Calculated properties

Within MS1, SnGe₈C₇ (space group P3m1, #156) (remark: doubtful: it includes the strain energy of another functional's geometry) is found to have an enthalpy of formation of 0.76 eV per atom.

Within HISS, Pt₇Rh₂ (space group Fmmm, #69) is found to have a cell volume per atom of 14.7 Å³ per atom.

NiAlMo₈Ti₂ (space group P-1, #2) was studied in DFT (PBEsol), where its DOS within ~0.4 eV of E_F equals 0.969 states/eV per atom.

Within r2SCAN+D3(BJ), C₂₈H₂₂O₂S₄ (space group P2₁/c, #14) (at 1 GPa) (remark: doubtful: two programs disagree under rVV10) is found to have a relative volume change of -6.664 %.

CuPtF₄ (space group Immm, #71) (+1.5% uniaxial strain along [100]) was studied in DFT (r2SCAN), where its DOS within ~0.2 eV of E_F equals 0.262 states/eV per atom, its spin polarisation near the Fermi level equals -80.54 %, its largest atomic spin magnetic moment equals 0.586 μB, its E_strain equals 0.378 meV atom⁻¹ and its longitudinal stress in uniaxial tension (+) or compression (−) equals 0.742 GPa.

MnCr₂ZrO₈ (space group Cm, #8) was studied in DFT (r2SCAN), where its enthalpy of formation equals -2.37 eV per atom.

Within hybrid DFT (HSE06), cadmium hexafluorozirconate (space group R-3, #148) is found to have a cell volume per atom of 19.1 Å³ per atom.

AlAg₇ (space group Fm-3m, #225) was studied in PET-OMAD-S (machine-learned potential), where its speed of sound (longitudinal, polycrystalline) equals 4.075 km s⁻¹, its transverse elastic wave velocity in the polycrystal equals 1.969 km s⁻¹ and its Debye temperature (elastic) equals 259.1 K.

Within DFT (PBEsol), CrTi₃CN (space group Amm2, #38) (on the lattice of Ti3MoCN) is found to have a DOS within ~0.2 eV of E_F of 0.524 states/eV per atom, a spin polarisation near the Fermi level of -4.91 % and a largest atomic spin magnetic moment of 0.662 μB.

TaZrHfSe₆ (space group P3m1, #156) was studied in HSE06+D3(BJ) (remark: doubtful: it includes the strain energy of another functional's geometry), where its enthalpy of formation equals -1.28 eV per atom.

Within BLYP, Ga₃Hg₄MgCa₂ (space group P-4m2, #115) (remark: doubtful: it includes the strain energy of another functional's geometry) is found to have an enthalpy of formation of -0.12 eV per atom.

Within DFT (PBEsol), FeNb₄Zr₂As₂ (space group Amm2, #38) is found to have a DOS within ~0.2 eV of E_F of 0.502 states/eV per atom.